Relaxed structures from a DFT study of an As vacancy near the interface of pseudomorphic In0.5Ga0.5P on GaAs(001)

They can include metastable forms and reference structures, such as a clean host or a free molecule. Learned potentials proposed many of the starting structures, and made any amorphous part.

A periodic cell (As47Ga76In20P48, charge -1), relaxed in r2SCAN:
191
Lattice="11.3359 0 0 0 11.3359 0 0 0 33.8213" pbc="T T T"
Ga 2.83 2.831 0.63
Ga 8.501 2.835 0.632
Ga 2.833 8.503 0.632
Ga 8.5 8.502 0.63
Ga 0.002 0.003 0.663
Ga 5.666 0 0.665
Ga 5.667 5.669 0.663
Ga 11.334 5.668 0.665
As 1.404 1.44 2.07
As 7.072 1.44 2.062
As 4.257 4.227 2.057
As 9.929 4.23 2.067
As 1.404 7.108 2.062
As 7.072 7.108 2.063
As 4.26 9.899 2.067
As 9.932 9.901 2.057
Ga 2.836 0.003 3.472
Ga 8.508 0.005 3.458
Ga 0 2.839 3.513
Ga 5.663 2.837 3.499
Ga 2.834 5.666 3.458
Ga 8.502 5.672 3.465
Ga 0.002 8.511 3.499
Ga 5.669 8.505 3.506
As 4.25 1.415 4.903
As 9.911 1.412 4.903
As 1.423 4.267 4.903
As 7.079 4.263 4.89
As 4.246 7.071 4.891
As 9.914 7.092 4.891
As 1.42 9.928 4.902
As 7.1 9.931 4.891
Ga 0.001 0.005 6.332
Ga 5.687 0.005 6.319
Ga 2.833 2.838 6.329
Ga 8.483 2.838 6.314
Ga 0 5.692 6.319
Ga 5.667 5.671 6.327
Ga 2.833 8.489 6.314
Ga 8.504 8.508 6.324
As 1.416 1.424 7.735
As 4.255 4.258 7.744
As 9.885 4.289 7.697
As 7.084 7.091 7.738
As 4.285 9.888 7.698
As 9.916 9.919 7.745
As 7.084 1.424 7.75
As 1.415 7.095 7.751
Ga 11.291 2.883 9.099
Ga 2.877 11.297 9.1
Ga 8.507 0 9.182
Ga 5.662 2.844 9.182
Ga 2.838 5.67 9.18
Ga 8.49 5.684 9.18
Ga 5.679 8.495 9.179
Ga 11.331 8.514 9.185
As 4.234 1.389 10.542
As 9.935 1.459 10.541
As 1.381 4.241 10.537
As 1.45 9.943 10.546
As 7.09 4.249 10.6
As 4.245 7.098 10.598
As 9.924 7.085 10.601
As 7.077 9.928 10.599
Ga 0.432 0.445 11.882
Ga 2.397 2.408 11.879
Ga 8.547 2.843 12.015
Ga 5.593 5.6 12.014
Ga 11.328 5.623 12.013
Ga 2.837 8.552 12.015
Ga 8.573 8.58 12.018
Ga 5.619 11.335 12.013
As 4.053 4.072 13.289
As 10.106 10.123 13.292
As 7.088 1.412 13.391
As 1.42 7.08 13.391
As 7.087 7.081 13.384
As 10.089 4.084 13.476
As 4.074 10.099 13.474
Ga 5.603 2.838 14.74
Ga 11.333 8.566 14.74
Ga 8.563 0 14.783
Ga 0.398 2.434 14.837
Ga 2.834 5.607 14.783
Ga 8.558 5.612 14.805
Ga 5.607 8.561 14.766
Ga 2.446 0.379 14.891
As 9.955 1.422 16.229
As 4.245 1.457 16.235
As 1.423 4.204 16.231
As 7.057 4.219 16.176
As 4.253 7.088 16.179
As 9.941 7.121 16.176
As 1.387 9.91 16.238
As 7.091 9.906 16.177
Ga 8.5 2.837 17.616
Ga 5.677 5.674 17.589
Ga 11.329 5.667 17.585
Ga 2.839 8.495 17.622
Ga 8.495 8.492 17.621
Ga 5.67 11.327 17.587
Ga 2.872 2.873 17.684
Ga 11.297 11.296 17.652
P 1.474 1.328 18.938
P 7.144 1.326 18.928
P 9.856 4.339 18.926
P 1.475 6.992 18.931
P 7.142 6.998 18.934
P 4.201 9.994 18.928
P 4.226 4.36 18.973
P 9.836 9.973 18.973
In -0.001 2.832 20.337
In 5.669 8.499 20.346
In 5.684 2.827 20.354
Ga 2.837 5.677 20.38
Ga 8.503 5.665 20.369
In 0.003 8.483 20.355
Ga 2.833 11.333 20.362
Ga 8.489 11.331 20.381
P 4.123 1.427 21.78
P 9.787 1.433 21.782
P 1.545 4.234 21.781
P 7.223 4.234 21.79
P 4.122 7.106 21.792
P 9.787 7.09 21.792
P 1.55 9.899 21.781
P 7.207 9.9 21.793
Ga 2.833 2.83 23.206
Ga 8.507 2.832 23.216
In 0.001 5.66 23.192
In 5.668 5.665 23.188
Ga 2.834 8.505 23.217
Ga 8.501 8.499 23.214
In 0.001 11.335 23.18
In 5.662 11.334 23.193
P 1.534 1.414 24.624
P 7.202 1.415 24.627
P 4.132 4.248 24.623
P 9.804 4.247 24.633
P 1.534 7.083 24.627
P 7.201 7.082 24.628
P 4.131 9.919 24.634
P 9.803 9.919 24.623
Ga 2.831 0 26.041
In 5.667 2.833 26.05
Ga 2.834 5.665 26.037
Ga 8.502 5.666 26.041
Ga 8.502 11.334 26.038
In 0.002 2.829 26.054
In -0.001 8.501 26.05
In 5.668 8.499 26.053
P 4.133 1.405 27.469
P 9.801 1.403 27.469
P 1.535 4.261 27.469
P 7.2 4.261 27.468
P 4.133 7.071 27.468
P 9.801 7.073 27.468
P 1.532 9.929 27.47
P 7.202 9.93 27.468
In 5.668 -0.001 28.915
Ga 2.834 2.834 28.866
Ga 8.5 2.832 28.864
In 0 5.667 28.915
In 5.667 5.666 28.916
Ga 2.833 8.5 28.865
Ga 8.501 8.501 28.866
In 11.334 11.334 28.917
P 1.547 1.442 30.309
P 7.215 1.442 30.31
P 4.119 4.224 30.312
P 9.786 4.225 30.307
P 1.547 7.11 30.31
P 7.215 7.11 30.309
P 4.119 9.892 30.308
P 9.786 9.891 30.312
Ga 8.501 0 31.709
Ga 2.832 5.667 31.709
Ga 8.501 5.667 31.706
Ga 2.834 11.335 31.706
In 5.667 2.833 31.755
In 11.334 2.834 31.751
In -0.001 8.501 31.755
In 5.667 8.501 31.753
P 4.187 1.325 33.154
P 9.857 1.328 33.154
P 1.475 4.34 33.154
P 7.146 4.341 33.154
P 4.188 6.995 33.154
P 9.856 6.993 33.154
P 1.479 10.01 33.154
P 7.144 10.009 33.154

A periodic cell (As47Ga76In20P48, charge -1), relaxed in r2SCAN:
191
Lattice="11.3359 0 0 0 11.3359 0 0 0 33.8213" pbc="T T T"
Ga 2.816 2.853 0.644
Ga 8.487 2.851 0.641
Ga 2.82 8.519 0.641
Ga 8.486 8.52 0.643
Ga 5.654 0.016 0.674
Ga 11.319 0.02 0.677
Ga 5.653 5.686 0.675
Ga 11.322 5.685 0.673
As 1.379 1.468 2.08
As 7.054 1.46 2.074
As 4.241 4.254 2.078
As 9.91 4.252 2.074
As 1.387 7.129 2.074
As 7.053 7.13 2.078
As 4.243 9.919 2.075
As 9.908 9.921 2.077
Ga 2.811 0.027 3.474
Ga 8.478 0.026 3.484
Ga 5.644 2.856 3.518
Ga 11.307 2.866 3.531
Ga 2.811 5.695 3.484
Ga 8.482 5.691 3.478
Ga 5.646 8.527 3.525
Ga 11.317 8.529 3.518
As 4.216 1.438 4.911
As 9.878 1.442 4.925
As 1.393 4.298 4.925
As 7.063 4.285 4.911
As 4.215 7.112 4.923
As 9.891 7.107 4.911
As 1.396 9.962 4.91
As 7.058 9.961 4.923
Ga 11.315 0.039 6.343
Ga 2.799 2.859 6.34
Ga 5.639 5.692 6.337
Ga 2.802 8.548 6.349
Ga 8.482 8.534 6.334
Ga 5.628 0.035 6.354
Ga 8.453 2.86 6.357
Ga 11.313 5.721 6.361
As 4.216 4.278 7.747
As 9.897 4.275 7.745
As 7.052 7.122 7.739
As 9.895 9.957 7.747
As 1.394 1.444 7.765
As 7.013 1.458 7.785
As 1.38 7.164 7.783
As 4.199 9.973 7.78
Ga 8.475 5.699 9.149
Ga 8.474 0.036 9.165
Ga 5.557 2.85 9.236
Ga 11.31 2.864 9.185
Ga 2.803 5.704 9.16
Ga 5.632 8.542 9.16
Ga 11.323 8.619 9.237
Ga 2.789 0.048 9.255
As 9.903 1.422 10.578
As 1.416 4.276 10.571
As 7.042 4.285 10.551
As 4.22 7.128 10.573
As 9.887 7.134 10.551
As 7.046 9.954 10.574
As 4.095 1.511 10.734
As 1.328 10.079 10.736
Ga 8.489 2.874 11.934
Ga 11.297 5.685 11.928
Ga 5.649 0.079 11.976
Ga 5.657 5.704 11.977
Ga 2.759 8.522 11.979
Ga 8.47 8.519 11.982
Ga 11.285 0.259 12.332
Ga 2.582 2.898 12.323
As 10.035 4.142 13.334
As 7.135 1.406 13.389
As 4.28 4.311 13.401
As 1.427 7.034 13.389
As 7.146 7.024 13.387
As 4.287 9.888 13.358
As 9.867 9.898 13.403
Ga 0.502 2.355 13.868
Ga 5.712 2.851 14.729
Ga 11.32 8.459 14.731
Ga 8.606 5.565 14.804
Ga 5.726 8.445 14.797
Ga 8.555 0.005 14.88
Ga 2.833 5.617 14.877
Ga 3.093 11.075 15.073
As 10.128 1.502 16.014
As 1.35 4.029 16.014
As 4.315 1.466 16.223
As 7.124 4.189 16.208
As 4.285 7.084 16.221
As 9.971 7.055 16.209
As 1.376 9.844 16.228
As 7.097 9.874 16.22
Ga 8.629 2.764 17.541
Ga 0.065 5.537 17.507
Ga 11.309 0.04 17.561
Ga 2.795 2.857 17.595
Ga 5.706 5.636 17.598
Ga 8.534 8.463 17.631
Ga 5.709 11.3 17.626
Ga 2.867 8.458 17.661
P 1.495 1.308 18.916
P 7.207 1.315 18.897
P 4.218 4.303 18.913
P 9.9 4.297 18.903
P 1.488 6.928 18.894
P 7.168 6.972 18.933
P 4.21 9.987 18.945
P 9.895 9.98 18.913
In 0.025 2.807 20.33
In 5.709 2.803 20.309
Ga 8.539 5.631 20.343
In 0.028 8.457 20.307
In 5.693 8.475 20.342
Ga 2.864 5.638 20.351
Ga 2.843 11.326 20.365
Ga 8.53 11.304 20.351
P 4.148 1.419 21.763
P 9.808 1.409 21.768
P 1.568 4.216 21.768
P 7.238 4.213 21.761
P 4.136 7.077 21.77
P 9.81 7.076 21.761
P 1.559 9.873 21.76
P 7.235 9.887 21.771
Ga 2.857 2.82 23.197
Ga 8.519 2.814 23.197
In 0.019 5.649 23.173
In 5.689 5.645 23.17
Ga 2.848 8.484 23.198
Ga 8.522 8.481 23.195
In 0.015 11.31 23.171
In 5.684 11.32 23.175
P 1.547 1.402 24.606
P 7.213 1.405 24.615
P 4.147 4.241 24.616
P 9.814 4.239 24.612
P 1.544 7.073 24.615
P 7.214 7.071 24.61
P 4.144 9.907 24.613
P 9.812 9.905 24.615
In 0.012 2.821 26.039
In 5.678 2.824 26.045
Ga 2.844 5.66 26.031
Ga 8.512 5.658 26.029
In 0.01 8.491 26.045
In 5.678 8.49 26.04
Ga 2.842 11.328 26.029
Ga 8.51 11.326 26.03
P 4.136 1.402 27.462
P 9.806 1.403 27.461
P 1.537 4.259 27.459
P 7.206 4.261 27.462
P 4.138 7.072 27.463
P 9.804 7.069 27.462
P 1.537 9.929 27.461
P 7.204 9.927 27.461
Ga 2.835 2.834 28.862
Ga 8.504 2.834 28.862
In 0.002 5.666 28.912
In 5.67 5.667 28.913
Ga 2.835 8.503 28.863
Ga 8.503 8.502 28.863
In 0.002 11.335 28.913
In 5.669 11.334 28.913
P 1.542 1.45 30.309
P 7.21 1.45 30.308
P 4.115 4.231 30.309
P 9.783 4.231 30.31
P 1.542 7.118 30.308
P 7.21 7.117 30.309
P 4.114 9.9 30.311
P 9.783 9.899 30.309
Ga 2.826 0.01 31.713
Ga 8.494 0.009 31.71
Ga 2.827 5.678 31.71
Ga 8.495 5.677 31.712
In 5.661 2.842 31.758
In 11.33 2.842 31.757
In 5.662 8.51 31.757
In 11.33 8.511 31.758
P 4.175 1.343 33.163
P 9.844 1.342 33.159
P 1.465 4.357 33.158
P 7.133 4.356 33.16
P 4.177 7.01 33.16
P 9.844 7.011 33.161
P 1.464 10.026 33.162
P 7.133 10.024 33.159

A periodic cell (As47Ga76In20P48, charge -1), relaxed in r2SCAN:
191
Lattice="11.3359 0 0 0 11.3359 0 0 0 33.8213" pbc="T T T"
Ga 2.851 2.818 0.644
Ga 8.517 2.821 0.641
Ga 2.849 8.488 0.641
Ga 8.517 8.488 0.643
Ga 0.015 5.655 0.673
Ga 5.684 5.655 0.676
Ga 0.018 11.322 0.676
Ga 5.684 11.324 0.673
As 1.433 1.415 2.08
As 7.094 1.421 2.075
As 4.285 4.211 2.077
As 9.95 4.213 2.075
As 1.425 7.089 2.075
As 7.095 7.088 2.079
As 4.283 9.879 2.073
As 9.952 9.877 2.077
Ga 0.024 2.814 3.514
Ga 5.693 2.814 3.524
Ga 2.854 5.647 3.477
Ga 8.525 5.648 3.484
Ga 0.023 8.48 3.524
Ga 5.688 8.485 3.519
Ga 2.864 11.309 3.49
Ga 8.526 11.319 3.477
As 4.283 1.383 4.924
As 9.946 1.386 4.91
As 1.448 4.232 4.911
As 7.122 4.23 4.923
As 9.946 7.048 4.923
As 4.27 7.054 4.911
As 1.452 9.893 4.923
As 7.116 9.906 4.911
Ga 2.856 2.802 6.338
Ga 8.544 2.805 6.349
Ga 5.689 5.643 6.336
Ga 8.531 8.484 6.333
Ga 0.036 11.318 6.342
Ga 0.033 5.632 6.354
Ga 2.857 8.456 6.356
Ga 5.718 11.317 6.36
As 4.277 4.217 7.744
As 7.117 7.057 7.738
As 4.274 9.899 7.746
As 9.957 9.896 7.745
As 1.439 1.399 7.764
As 7.158 1.386 7.782
As 9.973 4.201 7.779
As 1.452 7.021 7.785
Ga 5.696 8.479 9.147
Ga 5.699 2.807 9.159
Ga 2.848 5.561 9.233
Ga 8.539 5.636 9.16
Ga 0.033 8.48 9.165
Ga 2.86 11.314 9.185
Ga 8.614 11.326 9.234
Ga 0.046 2.792 9.253
As 4.285 7.047 10.549
As 7.131 9.887 10.548
As 4.275 1.422 10.572
As 7.121 4.221 10.57
As 9.954 7.054 10.572
As 1.416 9.908 10.581
As 10.075 1.335 10.732
As 1.505 4.098 10.73
Ga 2.871 8.491 11.931
Ga 5.685 11.3 11.925
Ga 8.517 2.763 11.977
Ga 0.076 5.654 11.975
Ga 5.702 5.662 11.976
Ga 8.517 8.474 11.982
Ga 2.898 2.599 12.317
Ga 0.246 11.292 12.33
As 4.132 10.045 13.325
As 7.045 1.415 13.389
As 4.298 4.299 13.402
As 9.865 4.309 13.35
As 1.417 7.124 13.39
As 7.036 7.136 13.389
As 9.883 9.882 13.404
Ga 2.348 0.52 13.853
Ga 5.62 2.834 14.835
Ga 2.852 5.717 14.774
Ga 8.442 5.728 14.844
Ga 0.003 8.553 14.839
Ga 5.563 8.607 14.763
Ga 8.454 11.319 14.776
Ga 11.077 3.09 15.018
As 4.064 1.381 16.013
As 1.472 10.091 16.015
As 9.882 1.406 16.227
As 7.052 4.249 16.221
As 1.436 4.277 16.221
As 9.91 7.129 16.22
As 4.226 7.16 16.211
As 7.019 9.934 16.211
Ga 5.536 0.068 17.508
Ga 2.76 8.627 17.543
Ga 2.863 2.795 17.595
Ga 5.639 5.705 17.599
Ga 11.304 5.708 17.626
Ga 8.464 8.531 17.633
Ga 0.04 11.3 17.561
Ga 8.459 2.862 17.661
P 7.07 1.344 18.895
P 1.45 1.351 18.921
P 9.848 4.348 18.945
P 4.163 4.357 18.911
P 7.115 7.024 18.936
P 1.459 7.063 18.898
P 4.157 10.04 18.91
P 9.839 10.034 18.911
Ga 8.459 0.023 20.333
In 11.327 2.842 20.345
In 5.638 2.863 20.33
Ga 2.809 5.705 20.335
In 5.63 8.539 20.32
In 11.305 8.53 20.329
Ga 2.808 0.025 20.354
Ga 8.478 5.69 20.367
P 9.757 1.444 21.761
P 4.101 1.452 21.771
P 1.534 4.263 21.764
P 7.194 4.252 21.773
P 4.099 7.122 21.763
P 9.772 7.119 21.773
P 1.525 9.923 21.77
P 7.192 9.923 21.763
In 5.65 0.019 23.174
In 11.31 0.016 23.171
Ga 8.484 2.846 23.199
Ga 2.819 2.856 23.198
In 5.646 5.689 23.172
In 11.321 5.684 23.176
Ga 2.813 8.518 23.198
Ga 8.481 8.52 23.197
P 1.519 1.429 24.609
P 7.19 1.426 24.618
P 4.124 4.264 24.616
P 9.79 4.261 24.613
P 1.523 7.095 24.617
P 7.189 7.096 24.614
P 4.121 9.93 24.613
P 9.787 9.929 24.615
Ga 2.822 0.01 26.027
Ga 8.492 0.008 26.033
In 5.658 2.845 26.045
In 11.326 2.844 26.043
Ga 2.825 5.677 26.033
Ga 8.492 5.676 26.029
In 5.657 8.514 26.043
In 11.325 8.512 26.044
P 4.129 1.409 27.461
P 9.799 1.408 27.462
P 1.53 4.266 27.463
P 7.199 4.266 27.463
P 4.131 7.077 27.463
P 9.798 7.076 27.462
P 1.53 9.935 27.462
P 7.198 9.933 27.464
In 5.666 0.003 28.913
In 11.335 0.003 28.913
Ga 2.832 2.835 28.863
Ga 8.501 2.835 28.864
In 5.667 5.671 28.913
In 11.334 5.67 28.913
Ga 2.832 8.504 28.863
Ga 8.5 8.503 28.863
P 1.553 1.439 30.31
P 7.221 1.438 30.31
P 4.125 4.22 30.308
P 9.794 4.22 30.31
P 1.553 7.106 30.31
P 7.221 7.107 30.31
P 4.125 9.888 30.309
P 9.793 9.888 30.309
Ga 2.842 5.661 31.712
Ga 8.509 5.662 31.711
Ga 2.842 11.329 31.711
Ga 8.51 11.329 31.712
In 0.007 2.828 31.759
In 5.675 2.829 31.757
In 0.006 8.496 31.757
In 5.675 8.497 31.758
P 4.204 1.315 33.159
P 9.872 1.314 33.162
P 1.493 4.328 33.163
P 7.159 4.33 33.16
P 4.203 6.983 33.16
P 9.87 6.983 33.16
P 1.492 9.997 33.159
P 7.16 9.997 33.161

A periodic cell (As47Ga76In20P48, net moment 1 μB), relaxed in r2SCAN:
191
Lattice="11.3359 0 0 0 11.3359 0 0 0 33.8213" pbc="T T T"
Ga 2.819 2.847 0.639
Ga 8.49 2.847 0.635
Ga 2.823 8.515 0.635
Ga 8.489 8.515 0.637
Ga 5.656 0.012 0.668
Ga 11.323 0.015 0.672
Ga 5.656 5.681 0.67
Ga 11.324 5.681 0.668
As 1.385 1.46 2.08
As 7.057 1.455 2.071
As 4.244 4.248 2.074
As 9.913 4.248 2.072
As 1.39 7.124 2.071
As 7.057 7.124 2.076
As 4.247 9.914 2.073
As 9.912 9.916 2.074
Ga 2.817 0.018 3.471
Ga 8.482 0.021 3.473
Ga 5.649 2.851 3.509
Ga 11.311 2.86 3.522
Ga 2.814 5.689 3.473
Ga 8.485 5.686 3.472
Ga 5.649 8.522 3.517
Ga 11.32 8.522 3.509
As 4.225 1.431 4.91
As 9.882 1.436 4.918
As 1.396 4.292 4.919
As 7.066 4.279 4.909
As 4.219 7.103 4.917
As 9.895 7.102 4.909
As 1.4 9.949 4.91
As 7.065 9.954 4.917
Ga 5.641 0.028 6.344
Ga 11.317 0.031 6.328
Ga 2.804 2.854 6.325
Ga 8.46 2.856 6.344
Ga 5.642 5.687 6.328
Ga 11.316 5.712 6.348
Ga 2.807 8.53 6.34
Ga 8.484 8.529 6.325
As 4.218 4.271 7.743
As 9.897 4.274 7.741
As 7.057 7.115 7.734
As 9.9 9.952 7.743
As 1.397 1.439 7.75
As 7.032 1.449 7.783
As 1.386 7.142 7.784
As 4.213 9.957 7.764
Ga 8.475 5.696 9.145
Ga 2.801 0.034 9.208
Ga 8.486 0.024 9.167
Ga 5.577 2.853 9.212
Ga 11.312 2.859 9.16
Ga 2.811 5.686 9.166
Ga 5.641 8.53 9.152
Ga 11.318 8.595 9.214
As 9.911 1.445 10.584
As 1.391 4.261 10.581
As 7.044 4.28 10.554
As 4.222 7.12 10.57
As 9.89 7.128 10.555
As 7.052 9.947 10.57
As 4.121 1.477 10.689
As 1.358 10.052 10.692
Ga 8.482 2.877 11.948
Ga 11.294 5.688 11.945
Ga 5.655 0.062 11.971
Ga 5.643 5.69 11.971
Ga 2.772 8.515 11.975
Ga 8.482 8.528 11.976
Ga 11.329 0.227 12.223
Ga 2.613 2.845 12.219
As 7.121 1.408 13.386
As 9.98 4.193 13.357
As 4.246 4.272 13.396
As 1.422 7.046 13.386
As 7.122 7.046 13.379
As 4.274 9.899 13.355
As 9.902 9.928 13.397
Ga 0.329 2.503 14.224
Ga 5.698 2.843 14.739
Ga 11.326 8.471 14.74
Ga 8.559 5.61 14.811
Ga 5.709 8.46 14.795
Ga 2.837 5.636 14.851
Ga 8.533 11.333 14.852
Ga 3.067 11.102 15.049
As 10.083 1.469 16.052
As 1.376 4.075 16.053
As 4.307 1.46 16.224
As 7.103 4.205 16.201
As 4.28 7.085 16.215
As 9.954 7.075 16.202
As 1.383 9.85 16.227
As 7.095 9.878 16.215
Ga 0.031 5.568 17.523
Ga 11.329 0.025 17.581
Ga 2.807 2.839 17.615
Ga 8.6 2.802 17.555
Ga 5.694 5.642 17.607
Ga 8.526 8.474 17.641
Ga 5.707 11.302 17.628
Ga 2.867 8.46 17.663
P 1.491 1.312 18.924
P 7.206 1.322 18.891
P 4.209 4.306 18.915
P 9.895 4.303 18.908
P 1.483 6.933 18.891
P 7.162 6.978 18.933
P 4.212 9.986 18.942
P 9.891 9.988 18.915
In 0.021 2.811 20.344
In 5.705 2.808 20.316
In 0.024 8.462 20.314
Ga 2.855 5.64 20.358
Ga 8.529 5.639 20.354
In 5.69 8.478 20.354
Ga 2.846 11.322 20.372
Ga 8.528 11.314 20.358
P 4.148 1.419 21.76
P 9.804 1.413 21.771
P 1.564 4.22 21.771
P 7.234 4.216 21.761
P 4.131 7.077 21.769
P 9.808 7.08 21.761
P 1.558 9.875 21.759
P 7.234 9.893 21.769
Ga 2.856 2.82 23.2
Ga 8.515 2.817 23.203
In 5.684 5.647 23.177
In 0.015 5.653 23.181
Ga 2.846 8.485 23.203
Ga 8.52 8.486 23.199
In 0.014 11.311 23.177
In 5.683 11.322 23.182
P 1.547 1.403 24.605
P 7.211 1.407 24.616
P 4.146 4.24 24.615
P 9.811 4.239 24.613
P 1.543 7.075 24.616
P 7.212 7.074 24.608
P 4.143 9.907 24.611
P 9.811 9.905 24.615
In 0.011 2.821 26.041
In 5.677 2.824 26.049
Ga 2.843 5.66 26.033
Ga 8.51 5.659 26.032
In 0.008 8.492 26.049
In 5.677 8.491 26.044
Ga 2.842 11.327 26.031
Ga 8.51 11.327 26.033
P 4.136 1.4 27.461
P 9.806 1.401 27.459
P 1.537 4.258 27.458
P 7.205 4.261 27.461
P 4.138 7.07 27.461
P 9.804 7.069 27.462
P 1.537 9.928 27.46
P 7.204 9.927 27.46
Ga 2.835 2.832 28.862
Ga 8.504 2.833 28.862
In 0.002 5.664 28.912
In 5.67 5.666 28.914
Ga 2.836 8.501 28.863
Ga 8.503 8.501 28.862
In 0.002 11.334 28.913
In 5.669 11.333 28.913
P 1.544 1.447 30.307
P 7.212 1.447 30.307
P 4.115 4.228 30.308
P 9.784 4.229 30.308
P 1.544 7.115 30.307
P 7.212 7.115 30.307
P 4.115 9.897 30.309
P 9.784 9.897 30.308
Ga 2.828 0.007 31.709
Ga 8.496 0.006 31.708
Ga 2.828 5.674 31.708
Ga 8.496 5.674 31.709
In 5.662 2.839 31.755
In 11.331 2.839 31.754
In 5.663 8.507 31.754
In 11.331 8.508 31.755
P 4.177 1.339 33.161
P 9.847 1.338 33.158
P 1.467 4.352 33.158
P 7.135 4.353 33.158
P 4.179 7.006 33.158
P 9.846 7.007 33.159
P 1.467 10.021 33.16
P 7.136 10.02 33.158

A periodic cell (As47Ga76In20P48, net moment 1 μB), relaxed in r2SCAN:
191
Lattice="11.3359 0 0 0 11.3359 0 0 0 33.8213" pbc="T T T"
Ga 2.824 2.85 0.638
Ga 8.493 2.849 0.636
Ga 2.826 8.517 0.636
Ga 8.493 8.517 0.637
Ga 5.66 0.014 0.668
Ga 11.327 0.018 0.673
Ga 5.659 5.684 0.671
Ga 11.327 5.683 0.668
As 1.391 1.464 2.08
As 7.061 1.458 2.071
As 4.248 4.25 2.074
As 9.917 4.251 2.072
As 1.393 7.126 2.071
As 7.061 7.127 2.076
As 4.251 9.917 2.073
As 9.916 9.919 2.074
Ga 2.823 0.022 3.471
Ga 8.488 0.024 3.473
Ga 5.654 2.854 3.51
Ga 11.319 2.866 3.522
Ga 2.819 5.692 3.473
Ga 8.491 5.69 3.473
Ga 5.655 8.526 3.517
Ga 11.325 8.526 3.51
As 4.231 1.436 4.911
As 9.892 1.438 4.915
As 1.401 4.3 4.922
As 7.072 4.282 4.908
As 4.225 7.107 4.915
As 9.9 7.107 4.91
As 1.406 9.953 4.909
As 7.071 9.958 4.917
Ga 5.649 0.033 6.345
Ga 11.325 0.034 6.329
Ga 2.81 2.859 6.325
Ga 8.473 2.861 6.338
Ga 5.649 5.692 6.326
Ga 2.814 8.535 6.338
Ga 8.491 8.534 6.327
Ga 11.323 5.723 6.353
As 4.224 4.278 7.739
As 9.904 4.279 7.741
As 7.063 7.119 7.735
As 9.909 9.957 7.747
As 1.403 1.444 7.751
As 7.052 1.452 7.775
As 1.391 7.158 7.79
As 4.219 9.96 7.763
Ga 8.485 5.703 9.145
Ga 2.805 0.035 9.207
Ga 8.498 0.029 9.172
Ga 5.601 2.861 9.192
Ga 11.318 2.864 9.16
Ga 2.816 5.695 9.162
Ga 5.646 8.534 9.152
Ga 11.328 8.614 9.232
As 7.047 4.291 10.55
As 9.918 1.453 10.591
As 1.403 4.264 10.577
As 4.223 7.129 10.57
As 9.902 7.128 10.559
As 7.064 9.947 10.569
As 4.16 1.474 10.656
As 1.357 10.085 10.719
Ga 8.478 2.883 11.943
Ga 11.304 5.683 11.949
Ga 5.666 0.059 11.968
Ga 5.647 5.7 11.97
Ga 2.771 8.526 11.976
Ga 8.493 8.532 11.978
Ga 2.67 2.838 12.166
Ga 11.335 0.286 12.277
As 7.123 1.409 13.386
As 9.974 4.193 13.357
As 4.253 4.274 13.389
As 1.423 7.05 13.386
As 7.125 7.053 13.379
As 4.276 9.903 13.355
As 9.908 9.939 13.399
Ga 0.243 2.449 14.249
Ga 5.697 2.842 14.737
Ga 11.322 8.472 14.741
Ga 2.826 5.622 14.842
Ga 8.554 5.61 14.811
Ga 5.7 8.454 14.795
Ga 8.517 11.319 14.855
Ga 3.066 11.102 15.049
As 1.362 4.05 16.034
As 10.045 1.452 16.082
As 4.307 1.459 16.224
As 7.098 4.205 16.203
As 4.268 7.075 16.21
As 9.952 7.072 16.202
As 1.381 9.849 16.227
As 7.083 9.867 16.22
Ga 0.026 5.553 17.513
Ga 11.324 0.016 17.59
Ga 2.798 2.833 17.609
Ga 8.578 2.801 17.571
Ga 5.686 5.639 17.606
Ga 8.521 8.467 17.643
Ga 5.699 11.297 17.631
Ga 2.86 8.453 17.661
P 1.485 1.308 18.926
P 7.192 1.316 18.901
P 4.199 4.301 18.912
P 9.888 4.299 18.91
P 1.476 6.922 18.886
P 7.154 6.973 18.934
P 4.204 9.98 18.942
P 9.883 9.98 18.919
In 0.014 2.808 20.346
In 5.692 2.805 20.319
In 0.019 8.452 20.314
Ga 2.848 5.635 20.357
Ga 8.523 5.636 20.355
In 5.684 8.474 20.355
Ga 2.839 11.317 20.372
Ga 8.522 11.309 20.362
P 4.139 1.413 21.763
P 9.8 1.409 21.772
P 1.558 4.216 21.771
P 7.227 4.212 21.761
P 4.125 7.072 21.768
P 9.802 7.075 21.763
P 1.552 9.869 21.758
P 7.228 9.888 21.771
Ga 2.849 2.817 23.202
Ga 8.51 2.814 23.204
In 0.011 5.649 23.183
In 5.68 5.644 23.177
Ga 2.841 8.481 23.203
Ga 8.515 8.482 23.201
In 0.01 11.307 23.177
In 5.678 11.319 23.184
P 1.542 1.399 24.606
P 7.207 1.405 24.616
P 4.141 4.237 24.616
P 9.806 4.236 24.613
P 1.539 7.072 24.616
P 7.208 7.071 24.61
P 4.138 9.903 24.612
P 9.807 9.902 24.616
In 0.008 2.819 26.042
In 5.674 2.823 26.05
Ga 2.84 5.658 26.034
Ga 8.507 5.657 26.032
In 0.006 8.49 26.05
In 5.674 8.489 26.044
Ga 2.839 11.325 26.032
Ga 8.507 11.325 26.034
P 4.134 1.399 27.462
P 9.804 1.4 27.46
P 1.534 4.256 27.459
P 7.203 4.259 27.462
P 4.135 7.068 27.462
P 9.802 7.067 27.462
P 1.535 9.927 27.461
P 7.202 9.925 27.46
Ga 2.834 2.832 28.863
Ga 8.503 2.833 28.863
In 0.001 5.664 28.913
In 5.669 5.666 28.914
Ga 2.835 8.501 28.863
Ga 8.502 8.5 28.863
In 0.001 11.334 28.914
In 5.669 11.333 28.914
P 1.544 1.447 30.308
P 7.212 1.447 30.308
P 4.115 4.228 30.308
P 9.784 4.229 30.309
P 1.544 7.115 30.308
P 7.212 7.115 30.308
P 4.115 9.897 30.31
P 9.784 9.896 30.308
Ga 2.829 0.008 31.71
Ga 8.498 0.007 31.709
Ga 2.83 5.675 31.709
Ga 8.498 5.675 31.709
In 5.664 2.841 31.755
In 11.333 2.841 31.755
In 5.665 8.508 31.755
In 11.333 8.51 31.756
P 4.18 1.34 33.16
P 9.849 1.34 33.159
P 1.47 4.353 33.158
P 7.137 4.354 33.159
P 4.182 7.007 33.159
P 9.849 7.008 33.159
P 1.469 10.023 33.161
P 7.138 10.021 33.158
